- reaction Ru(C6H6)(chd)* → Ru(C6H6)* + chd* on Ru(0001) precovered with 7.5 CO per nm², 1.59 nm² cell, chd: 1,3-cyclohexadiene: harmonic transition-state theory on optB88-vdW//rev-vdW-DF2 (remark: the same calculation in rev-vdW-DF2 missed its lab check on clean surfaces' barriers; the barrier may be too high, as the path starts above the reactants' lowest state; the path may rise further; any barrier to entering the layer is left out; only an estimate, as no saddle converged; may be too fast, as any rise to the separated fragments isn't counted) decadic logarithm of the reactive sticking coefficient at 300 °C in the absence of blocking by the layer -8.1